First-principles data

α-cristobalite SiO2(101) with 4.9 single silanols per nm², band of the O-H stretch of OH bonded to Hf (the lower in wavenumber of 2 such; one mode per cell) at the reacting site after the step Hf-O-H* + SiH(NMe2)3 → Hf-O-SiH(NMe2)2* + HNMe2 (earlier: HfCl4 binds at O-H and loses Cl as HCl, then H2O replaces the grafted group's Cl with OH, releasing HCl (three times)), 1.6 nm² cell
functional: rev-vdW-DF2
remark: such values missed their lab check in r2SCAN+rVV10; the product may have lower forms
vibrational frequency in the harmonic approximation: 3688 cm^-1